First-principles data

[rev-vdW-DF2] N in a subsurface interstice of ferromagnetic Ni(111), the most weakly bound atom of an adsorbed layer of 4.2 N atoms/nm² (2 per cell), with the others left on the surface, most stable site 2.15 to 4.3 Å deep: largest displacement of a host atom (in the cell, from all its N atoms together) = 0.26 Å, strain energy of the host lattice (in the cell, from all its N atoms together) = 0.58 eV
[DD-RSH-CAM] cubic BAs (space group F-43m), interstitial Au: distance from the Au atom to its nearest neighbour, B (charge +1) = 2.05 Å, distance from the Au atom to its nearest neighbour, B (charge 0) = 2.05 Å, distance from the Au atom to its nearest neighbour, B (charge -1) = 1.98 Å
[optB86b-vdW on r²SCAN geometries] rhodium silicide (space group Pnma, #62), vacancy-mediated tantalum diffusion, on Rh's site, paired with a vacancy of Rh, axes b < a < c (remark: the same calculation in r2SCAN missed its lab check; may not be converged with the cell's size; an upper bound): activation energy of diffusion at a fixed vacancy concentration = 2.44 eV
[r2SCAN] 2H-tungsten diselenide, oxygen–tantalum defect pair (O_Se–Ta_W), 2H polytype, at the measured lattice, charge -1 (remark: such values missed their lab check, which had only other elements): initial-state W 4f binding-energy shift from the perfect crystal (mean over 2 atoms 2.4 Å from the defect's centre) = -0.17 eV, initial-state Se 3d binding-energy shift from the perfect crystal (one atom 2.5 Å from the defect's centre) = -0.65 eV, initial-state Se 3d binding-energy shift from the perfect crystal (mean over 2 atoms 2.8 Å from the defect's centre) = -0.66 eV, initial-state Se 3d binding-energy shift from the perfect crystal (mean over 2 atoms 3.4 Å from the defect's centre) = -0.62 eV, initial-state W 4f binding-energy shift from the perfect crystal (mean over 2 atoms 3.5 Å from the defect's centre) = -0.42 eV, initial-state Se 3d binding-energy shift from the perfect crystal (mean over 2 atoms 3.5 Å from the defect's centre) = -0.38 eV
[r²SCAN ΔSCF on r²SCAN+rVV10 geometries] La₂O₃(0001) (hexagonal phase, clean surface), I atom (in H2ISi; bonded to Si, and to La of the surface) of reacted SiH2I2 (split into H2ISi (on La and O) and I (on La)), coverage 0.83 per nm² (remark: its lab check passed, but had no case like this; other products may be lower; a little less sure, as it converged slowly): core-level I 3d5/2 binding energy (from the vacuum level of the adsorbate-free surface, calibrated to one measured line) = 625.13 eV
[r²SCAN ΔSCF on r²SCAN+rVV10 geometries] monoclinic ZrO₂(-111) hydroxylated to 4.5 bridged OH groups/nm², O atom (bonded to C, and to Zr of the surface) of intact adsorbed tricarbonyl(1,3-cyclohexadiene)ruthenium, coverage 0.75 per nm² (remark: its lab check passed, but had no case like this): core-level O 1s binding energy (from the vacuum level of the adsorbate-free surface, calibrated to one measured line) = 538.67 eV, core-level O 1s binding-energy shift (relative to the substrate's own line) = 4.01 eV, initial-state part of the O 1s shift (relative to the substrate's own line) = 3.21 eV, final-state (screening) part of the O 1s shift (relative to the substrate's own line) = 0.80 eV
[r²SCAN molecular dynamics] initially bare amorphous HfO2, then modified (added HF: 15.1 per nm²), recoil ejection of HfF3 from the surface, kick along the outward normal to the group HfF3 as a whole, which has 3 Hf-F bonds to the surface and whose Hf lies 1.54 Å below the highest atom, 1.19 nm² cell at 0 K, one trajectory after a recoil of 14.88 eV, the departing fragment being the kicked atoms with any ligands that hung on them, less any that have broken away (remark: may be off, as the trajectory didn't conserve energy well; a learned potential made the glass): magnetic moment within the departing fragment's atomic spheres (at 14.8 fs) = 0.00 μB, magnetic moment within the departing fragment's atomic spheres (at 31.3 fs) = 0.00 μB, magnetic moment within the departing fragment's atomic spheres (at 47.8 fs) = 0.00 μB, magnetic moment within the departing fragment's atomic spheres (at 67.3 fs) = 0.00 μB, magnetic moment within the departing fragment's atomic spheres (at 88.3 fs) = 0.00 μB, magnetic moment within the departing fragment's atomic spheres (at 110.8 fs) = 0.00 μB
[r2SCAN] θ-alumina, nitrogen–vacancy defect pair (N_O–V_Al), charge +4, at a 3-fold site of O, Cs symmetry, local vibrational mode: the highest of 3 (remark: its lab check passed, but had no case like this; the structure may be metastable in r2SCAN): harmonic wavenumber = 1430 cm-1, harmonic wavenumber (100-site cell, one k-point) = 1431 cm-1, harmonic wavenumber (¹⁵N in place of ¹⁴N at the defect's N) = 1396 cm-1, harmonic wavenumber (¹⁸O in place of ¹⁶O at an O 1.25 Å from the defect's N) = 1417 cm-1
[transition-state theory on rev-vdW-DF2//r²SCAN+rVV10] adsorbate-free AlN(10-10), reaction AsH3(g) → AsH2* + H* (dissociative adsorption; AsH2 goes to the Al atom and H to the N atom) at two top atoms that face each other across a trough (bare Al and bare N), 1.23 nm² cell (remark: r2SCAN+rVV10 missed its lab check on barriers): log10 of the rate constant of crossing the barrier in s⁻¹ (from the adsorbed state, 1100 °C) = 12.3, log10 of the rate constant of crossing the barrier in s⁻¹ (from the adsorbed state, 1350 °C) = 12.4, log10 of the rate constant of crossing the barrier in s⁻¹ (from the adsorbed state, 1600 °C) = 12.5
[rev-vdW-DF2] pristine Rh(111), ordered monolayer of the phosphonic acid C4H11O3P (R-PO(OH)2 → RPO3* + H2, R = butyl), 4.6 molecules per nm², 2 per cell: number of gauche bonds in the tails = 0 per cell, mean number of bonds to the surface = 3 per molecule, mean bond length from the molecule's O to the surface's Rh = 2.03 Å
[r²SCAN-D4/SMD//B3LYP-D4] aqueous-phase scission of the germanium–silicon bond in GeH₂(SiH₃)-SiH₃ (a molecular model for SiGe) by the F⁻ ion, 2 further explicit waters, etchant at 1 mol/L, direct path with no adduct (remark: this method missed its lab check; ωB97M-V's barriers for Ge and SiGe are far above those from measured etch rates): Gibbs energy barrier at 25 °C (largest rise from the reactants or any minimum reached first) = 159.0 kJ/mol, log10 of the Eyring rate per bond in s⁻¹ (25 °C, 1 mol/L of etchant) = -15.1
[HSE06 ΔSCF on r²SCAN+rVV10 geometries] clean GaAs(110) slab, C atom (bonded to H and 2 C, and to Ga of the surface) of intact adsorbed MgCp2, coverage 0.74 per nm² (remark: not checked against measurements; partly dissociated, with a bond stretched by over 18%): core-level C 1s binding-energy shift (relative to C bonded to H, 2 C and Mg in gaseous MgCp2) = -1.01 eV